PBEsol+D3 predicts that the (100) facet of monoclinic ordered MgSe0.4Te0.6 (space group No. 12) (film thickness 4.6 Å) has a valence band maximum below the vacuum level of 5.38 eV.
r2SCAN gives a freestanding sheet of boron monophosphide a valence band maximum below the vacuum level of 5.25 eV.
SCAN predicts that the (010) facet of monoclinic ordered Sc0.75In0.25N (space group No. 11) (film thickness 4.9 Å) has a valence band maximum below the vacuum level of 3.81 eV.
PBE gives a (100)-oriented film of AlIn2N3 (≈10-Å-thick layer with the outermost In substituted by Sc, indices in the ordered crystal's lattice basis) a valence band maximum below the vacuum level of 3.46 eV.